Simulation summary

| crystal | symmetry | method | average QTAIM atomic volume of Ca [Å^3] | average QTAIM atomic volume of Mg [Å^3] | average QTAIM atomic volume of Ag [Å^3] |
|---|---|---|---|---|---|
| monoclinic Ca2Mg3Ag2 | C2/m | r2SCAN | 16.5 | 15.3 | 47.1 |